Computed values

According to r²SCAN+rVV10, the reaction O-H* + MoOF4 → O-MoOF3* + HF at a full inhibitor layer of (dimethylamino)trimethylsilane (bound by SiMe3(NMe2) + H* → SiC3H9* + C2H7N; 2.7 per nm²), less one molecule per cell, on amorphous Al2O3 with 7.2×10¹⁴ OH/cm² (1.11 nm² cell) (remark: one patch of a glass that a learned potential made; the slab has a lower form) has a dTS(H–F), reacting atoms of 1.22 Å, a dTS(Mo–O), reacting atoms of 1.94 Å, a dTS(O–H), reacting atoms of 1.16 Å and a dTS(Mo–F), reacting atoms of 2.20 Å.